Computed values

Q: What does RPBE//rev-vdW-DF2 give for MoH2Cp2 adsorbed on Mo(110) precovered with 11.4 NH per nm² (1.75 nm² cell) (remark: the same calculation in rev-vdW-DF2 missed its lab check on clean surfaces; it may split as it lands; an adsorbate's ring lies on the surface, and has nearly left its metal; an adsorbed state may be short-lived; it binds differently on the clean surface)?
A: The ΔE_ads relative to the clean surface (positive = weaker adsorption) is 2.69 eV.

Q: What does harmonic transition-state theory on r2SCAN+rVV10//rev-vdW-DF2 give for the breakup of surface-bound CH₃OH into adsorbed CH₃ and OH fragments on the (111) face of iridium already carrying 7.8 CO per square nanometer (1.03 nm² cell) (remark: the same calculation in rev-vdW-DF2 missed its lab check on clean surfaces' barriers; the layer rearranges into a higher form than its reference, and a lower one may exist; a lower path, on which other bonds change too, may exist)?
A: The log10 k_f(200 °C) in s⁻¹ is -10.8, the log10 k_f(300 °C) in s⁻¹ is -6.6, the log10 k_f(400 °C) in s⁻¹ is -3.7, the log₁₀(k_−1/s⁻¹), reverse step, per site with θ = 1 for each reacting adsorbate, T = 300 °C is -4.8 and the base-10 logarithm of the reaction probability per incident gas molecule at 300 °C, if not blocked by the layer is -18.3.

Q: What does rev-vdW-DF2 give for Cu(P(CH3)3) adsorbed on Al-terminated θ-CuAl2(001) precovered with 8.2 O per nm² (1.83 nm² cell) (remark: the surface itself rearranges; the layer rearranges into a lower form than its reference; the layer has a lower arrangement that the search missed; the search may have missed a lower arrangement of the layer)?
A: The shortest Cu(adsorbate)–Cu(surface) bond length is 2.31 angstrom, the shortest Cu-Al distance (adsorbate Cu, surface Al) is 2.50 angstrom, the length of the Cu–P bond in the adsorbed state is 2.19 angstrom and the length of the C–P bond in the adsorbed state is 1.83 angstrom.

Q: What does LAK on r2SCAN geometries give for a Ga atom (bonded to 5 O at 1.90 to 1.93 Å) in a-InGaO (In:Ga = 1:5) (defect-free, quenched sample 4) (remark: such values missed their lab check; a learned potential made the glass)?
A: The ⁷¹Ga C_Q is 20.1 MHz.

Task: estimate the HSE06 ΔSCF on r2SCAN geometries result for a Ga atom (with a share of the trapped electrons; neighbours O at 1.89, 1.91, 2.08 and 2.08 Å; nearest metal In at 2.66 Å; 1.85 Å from the defect) at an O vacancy (charge 0; the missing O was bonded to 1 In and 2 Ga; nearest metals In at 1.8 Å, Ga at 1.8 Å, Ga at 2.7 Å, Ga at 3.0 Å and In at 3.6 Å) in a-InGaO (In:Ga = 2:1) (remark: not checked against measurements; a learned potential made the glass; the structure isn't a minimum in HSE06; it may ionize in a larger cell).
Answer: Ga 2p core-level shift (CLS) from the mean Ga binding energy in the pristine film -0.63 eV

Q: What does LAK on r2SCAN geometries give for an O atom (bonded to 4 Zn; 3.13 Å from the defect) at an O vacancy (charge 0; the missing O was bonded to 2 In and 2 Zn; nearest metals In at 1.6 Å, In at 1.9 Å, Zn at 2.3 Å, Zn at 2.7 Å and Zn at 2.9 Å) in In-Ga-Zn oxide (amorphous, 5:1:6 metal atomic ratio) (remark: such values missed their lab check; a learned potential made the glass)?
A: The C_Q(¹⁷O) is 1.67 MHz.

Q: What does HISS + one-dimensional multiphonon theory with HSE06 coupling give for phosphorus replacing silicon in zircon (ZrSiO₄) (net spin 1 μB at charge -2 and 0 μB at charge -3, in a metastable form at charge -2) (remark: it has rearranged away from the named sites; one charge is never the lowest (negative U); the repulsion is overstated; such values missed their lab check badly, and real capture can be far faster)?
A: The electron capture cross section by direct multiphonon emission at 300 K for the defect in charge state -2 is 4.8e-22 cm².

Q: What does HSE06-D3(BJ)//r2SCAN+rVV10 give for a neutral O atom on C's site in H-covered 4H-SiC(11-20) (1.07 nm² cell) (remark: includes a rearrangement of the surface; its k-points omit Γ, so the gap may be too wide)?
A: The calculated slab band gap with O in the top atomic layer is 3.99 eV, the slab HOMO vs. E_vac with oxygen in the top atomic layer is -5.62 eV, the LUMO of the slab with O in the top atomic layer vs. vacuum is -1.64 eV, the calculated E_g,slab with O in the second atomic layer, surface states included is 3.40 eV, the HOMO energy of the slab with O in the second atomic layer vs. vacuum is -5.23 eV and the lowest empty level of the slab with O in the second atomic layer, with respect to the vacuum level is -1.83 eV.

Task: estimate the r2SCAN+rVV10 result for GaN in the flat-layer P6_3/mmc-type hexagonal structure (planarity imposed), with Zn on 12.5% and Ge on 12.5% of cation sites (stress-free, one quasi-random Ga36Zn6Ge6N48 cell).
Answer: average effective coordination number of N 3.5 and mean bond length at N sites 1.938 angstrom

Task: estimate the PBE0-D3(BJ)//ωB97X-D3(BJ) result for the gas-phase oxidative addition Pt(acac)2 + N2H4 → Pt(acac)2(NH2)2 (acac: acetylacetonate) (remark: the same calculation in ωB97M-V missed its lab check on activation energies; spin-contaminated).
Answer: enthalpy barrier at 298 K with respect to the free reactants on the singlet potential energy surface 231.0 kJ/mol

Q: What does r2SCAN+rVV10 give for polar orthorhombic (Pca21) HfO2 with Sr on 6.25% of the cation sites and compensating vacancies on 3.12% of the O sites ((001) film at 0% biaxial strain, one quasi-random Hf30Sr2O62 cell, uniform polarization reversal through the tetragonal structure) (remark: the tetragonal structure is distorted)?
A: The mean anion displacement between the two polarization states, relative to the cations is 0.455 angstrom and the path-averaged Z* per anion is -1.95 e.

Q: What does G0W0@ωB97X-D3(BJ)//ωB97X-D3(BJ) give for gaseous SnMe3(CH2tBu) (name: trimethyl(neopentyl)tin) (remark: not checked against measurements)?
A: The negative of the energy of occupied level 14 relative to vacuum, counted from the highest, degenerate levels grouped is 22.2 eV, the negative of the energy of occupied level 15 relative to vacuum, counted from the highest, degenerate levels grouped is 22.3 eV and the negative of the energy of occupied level 16 relative to vacuum, counted from the highest, degenerate levels grouped is 25.6 eV.

Q: What does LAK on r2SCAN geometries give for Zn₂SnO₄ (P₄₁₂₂) with substitutional Sb_Sn on 6.25% of Sn sites, 7.7×10²⁰ /cm³ (periodic array of neutral dopants, at the undoped r2SCAN lattice, no spin-orbit coupling) (remark: the same calculation in HSE06 missed its lab check)?
A: The ε_F − ε_v is 3.145 eV, the increase in the optical gap ΔE_g,opt is 0.874 eV, the conduction-electron optical mass m_opt is 0.400 m_0 and the ω_p (unscreened) is 1.63 eV.

Task: estimate the r2SCAN-D4//ωB97X-D3(BJ) result for the gas-phase ligand exchange CoCl2 + Al(N(CH3)2)3 → Co(N(CH3)2)Cl + Al(N(CH3)2)2Cl (remark: not checked against measurements).
Answer: ΔH_r(T = 298 K) -17.2 kJ/mol

Task: estimate the PBEsol on r2SCAN geometries result for an additional nickel atom in the amorphous MgAl₂O₄ matrix (charge -1, Fermi level at mid-gap, mean over cells' lowest sites) (remark: not checked against measurements; a learned potential made the glass).
Answer: insertion energy relative to bulk Ni 4.17 eV and solution energy referenced to the isolated Ni atom -1.29 eV

Q: What does HSE06+D3(BJ)//r2SCAN+rVV10 give for a 2-atom palladium cluster supported on monolayer SnS₂ in the 1T phase (lowest form found, unreacted with the surface) (remark: the same calculation in r2SCAN+rVV10 missed its lab check; rests on an intact structure that is metastable against reacting with the surface; the flat form isn't level)?
A: The E_b/n relative to isolated adatoms (positive = attractive) is -0.37 eV, the ΔE for detaching one adatom to infinite separation on the surface is -0.74 eV and the binding energy per atom relative to free atoms (positive = bound) is 2.74 eV.

Task: estimate the optB86b-vdW on r2SCAN geometries result for Ru migration by the vacancy mechanism in RhAl (space group Pm-3m) (on Rh's site, paired with a vacancy of Rh) (remark: the same calculation in r2SCAN missed its lab check).
Answer: E_a for diffusion at constant c_v 3.93 eV

Q: What does HSE06+D3(BJ) give for V_W near the a-Al₂O₃/1L-WSe₂ interface (3.2 Å into the monolayer WSe2 from interface 2, at a site bonded to 6 Se) (remark: one site in one model; shallow levels aren't counted; includes a wider rearrangement of the stack; the carrier is trapped on other atoms nearby; a broken-symmetry spin state)?
A: The energetically favored charge state with E_F at the top of the valence band of monolayer WSe₂ is 0.00 e and the stable charge state with the Fermi level at the conduction band minimum of monolayer WSe₂ is -3 e.

Q: What does DFT (r2SCAN) give for the complex formed by hafnium replacing silicon and phosphorus replacing silicon in β-silicon nitride (charge +1, atom: Hf with 5 N at 1.98 to 2.78 Å, part of the defect)?
A: The Hf Bader charge q (ground state) is 2.32 e.

Task: estimate the G0W0@ωB97X-D3(BJ)//ωB97X-D3(BJ) result for gaseous PH2F (name: fluorophosphine).
Answer: negative of the energy of occupied level 1 relative to vacuum, counted from the highest, degenerate levels grouped 10.7 eV, negative of the energy of occupied level 2 relative to vacuum, counted from the highest, degenerate levels grouped 13.5 eV, negative of the energy of occupied level 3 relative to vacuum, counted from the highest, degenerate levels grouped 16.1 eV, negative of the energy of occupied level 4 relative to vacuum, counted from the highest, degenerate levels grouped 16.7 eV and negative of the energy of occupied level 5 relative to vacuum, counted from the highest, degenerate levels grouped 17.2 eV

Q: What does DFT (r2SCAN) give for Ga on Ru's site in RuAl (space group Pm-3m)?
A: The QTAIM atomic charge q(Ga) is -0.51 e, the Ga site moment, m(Ga) is 0 μB, the relaxation volume is 2.7 Å3, the shortest gallium-aluminum distance is 2.71 angstrom and the shortest gallium-ruthenium distance is 2.89 angstrom.

Q: What does optB88-vdW//rev-vdW-DF2 give for the reaction CH3CH2I* → CH2CH2I* + H* on Ru(0001) precovered with 0.6 cymene per nm² (1.59 nm² cell, cymene: p-cymene) (remark: the same calculation in rev-vdW-DF2 missed its lab check on clean surfaces' barriers; the saddle is mainly another motion than the bond's breaking; a reactant or product has no intact minimum; further bonds break past the saddle)?
A: The energy barrier for the surface reaction from the adsorbed initial state is 0.18 eV.

Q: What does PBEsol on HSE06 geometries give for Si on Hf's site next to Ti on Hf's site in monoclinic HfO2 (space group P21/c) (charge +1, spin 1/2, about C1 symmetry, nucleus: Hf with 7 O at 2.01 to 2.35 Å, 2.35 Å from the atom with the most spin) (remark: a lower, rearranged state exists)?
A: The Voronoi atomic spin population ρ is -0.009 electrons.

Task: estimate the DFT (r2SCAN) result for gadolinium-doped wurtzite GaN (33.3% of cation sites) ((0001) film at -2% biaxial strain, one quasi-random Ga32Gd16N48 cell, uniform polarization reversal through the layered hexagonal structure) (remark: the same calculation in r2SCAN+rVV10 missed its lab check; real films switch at far lower fields).
Answer: intrinsic coercive field from the maximum slope of the switching path, forward 37.0 MV/cm and intrinsic coercive field for backward switching, from the steepest slope of the energy path 35.6 MV/cm